At the DFT-LDA level, zinc blende AlN with Sc on 27.1% of the cation sites (stress-free, one quasi-random Al35Sc13N48 cell) shows a lattice constant a of 4.467 Å. At the r²SCAN level, the Ta interstitial (Taᵢ) in Al₇InN₈ (No. 8) (an ordered alloy) (remark: the spin is unsure; a lower state may be missing; this charge state isn't settled) shows a μ_Ta in the PAW sphere at defect charge state q = +4 of 0.59 μ_B, a μ_Ta in the PAW sphere at defect charge state q = +1 of 0.83 μ_B and a μ_Ta in the PAW sphere at defect charge state q = 0 of 0.46 μ_B. According to GGA-PBEsol, intergranular diffusion of nitrogen along the Σ3(112)[11̄0] symmetrical tilt boundary of bcc molybdenum (remark: the same calculation in r2SCAN missed its lab check) has a substitutional N energy relative to the most stable N site there of 2.04 eV and an interstitial N energy relative to the most stable N site there of 0.00 eV. According to ωB97M-V//ωB97X-D3(BJ), CrCl⁻ formation by electron attachment to gas-phase CrOCl with loss of a neutral oxygen atom (remark: not checked against measurements; unsure, as CCSD(T) disagrees; a ground state's spin is unsure) has a thermodynamic threshold energy at 0 K of 3.60 eV. At the r²SCAN level, wurtzite AlN co-doped with Be (16.7% of cation sites) and Ti (16.7% of cation sites) (stress-free, one quasi-random Al32Be8Ti8N48 cell, single domain) (remark: not checked against measurements) shows an elastic stiffness C11 of 350 GPa, an elastic stiffness C12 of 137 GPa, an elastic stiffness C13 of 122 GPa, an elastic stiffness C33 of 269 GPa and an elastic stiffness C44 of 113 GPa. At the transition-state theory on r2SCAN+rVV10 level, MoCl5 adsorbed on a full inhibitor layer of phenol (bound by phenol + OH* → C6H5O* + H2O; 3.6 per nm²) on OH-terminated amorphous Al₂O₃ (7.2 OH nm⁻²) (1.11 nm² cell, gas at 10 Pa) (remark: not checked against measurements; one patch of a glass that a learned potential made; the slab has a lower form; with estimated vibrations) shows a log10(θ) at adsorption-desorption equilibrium for the intact molecule, 400 °C, reactions ignored of -8.4. According to r2SCAN+rVV10//rev-vdW-DF2, Al(CH₃)₂/IrAl(110) with mixed Al/Ir termination (remark: the same calculation in rev-vdW-DF2 missed its lab check) has a formation energy (reference species: Al(s), CH₄(g), H₂(g)) of -0.64 eV. At the harmonic transition-state theory on rev-vdW-DF2 level, N₂O* dissociation to NO* + N* at the (0001) surface of cobalt (remark: this method missed its lab check on barriers) shows a log10 of the forward rate coefficient in s⁻¹ at 200 °C of 9.4, a log10 of the forward rate coefficient in s⁻¹ at 300 °C of 10.0, a log10 of the forward rate coefficient in s⁻¹ at 400 °C of 10.4, a log10(k_rev/s⁻¹) at 300 °C, per site at unit coverages of -5.3 and a common logarithm of the reaction probability per molecule striking the surface from the gas at 300 °C of -0.1. At the r2SCAN+rVV10 level, a freestanding HfO₂ membrane with (1̄11) faces and 5 cation layers, derived from the monoclinic P21/c polymorph (at +3% biaxial strain, bare) (remark: not checked against measurements) shows an interlayer spacing between cation layers 1 and 2 (numbered from the surface, averaged over both faces) of 3.083 Å and an interlayer spacing between cation layers 2 and 3 (numbered from the surface, averaged over both faces) of 3.071 Å. At the r²SCAN level, SiGe (F-43m) with Sn on 3.7% of the Ge sites (8.7×10²⁰ cm⁻³) (ordered alloy, periodic array of neutral dopants, at the undoped r2SCAN lattice, site symmetry -43m) (remark: not checked against measurements) shows a mean NN distance d_NN of Sn of 2.522 Å, a displacement of the Sn atom from its ideal lattice site of 0.00 Å and an average nearest-neighbor distance of the replaced atom in the undoped crystal of 2.402 Å. According to rev-vdW-DF2//r2SCAN+rVV10, the reaction O-H* + Ru(tmm)(CO)3 → O-Ru(CO)3(tmm·H)* (Ru(tmm)(CO)3 = tricarbonyl(trimethylenemethane)ruthenium) at a full inhibitor layer of 1,3-dimethylimidazol-2-ylidene (bound by IMe + H* → C5H9N2*; 0.7 per nm²) on OH-terminated amorphous SiO₂ (4.1 OH nm⁻²) (1.45 nm² cell) (remark: not checked against measurements; one patch of a glass that a learned potential made; the slab has a lower form) has a TS energy relative to separated reactants of 0.70 eV, a ΔE‡ (from the adsorbed state) of 1.34 eV, a ΔE_TS, inhibited minus uninhibited surface, each at its best site of 0.46 eV and a reaction energy from the separated reactants to the adsorbed products of -0.33 eV. At the LAK on r2SCAN geometries level, an O atom (bonded to 3 In and 1 Zn; 3.81 Å from the defect) at an O vacancy holding one H (charge +1; as H on metal; the missing O was bonded to 1 In, 1 Ga and 1 Zn; nearest metals Ga at 1.6 Å, In at 2.1 Å, Zn at 2.4 Å, Zn at 3.2 Å and Zn at 3.3 Å) in a-In–Ga–Zn–O with cation ratio In:Ga:Zn = 1:1:2 (remark: such values missed their lab check; a learned potential made the glass) shows an oxygen-17 quadrupolar coupling C_Q of 2.81 MHz.